Q: What does r2SCAN+rVV10 with HSE06 band edges give for P4mm barium titanate (110) on top of I-42d copper gallium diselenide (101), lattice match 2?
A: The valence-band edge of the film above that of the substrate is -2.51 eV and the conduction-band edge of the film above that of the substrate is -0.592 eV.